## NiPdCo4S8 in F-43m
r²SCAN results
V/N: 14.9 Å³/atom

## ordered Sc0.5In0.5N in Amm2, neutral In vacancy (V_In) (site 2 of 3), 24 atoms/cell
optB88-vdW results
remark: doubtful: the moment doesn't fit the electron count, so bands are partly filled on this k-mesh
net μ_spin per cell: 0.853 Bohr magnetons
maximum local spin moment: 0.082 Bohr magnetons

## Ca2AgGa in Amm2
GGA-PBEsol results
DOS within ~0.2 eV of EF: 0.817 states/eV per atom
average electron speed at the Fermi level: 4.070 10⁵ m/s

## diamond cubic Si in Fd-3m, C substituting for Si, 1 in 54
GGA-PBE results
substitutional energy: 1.55 eV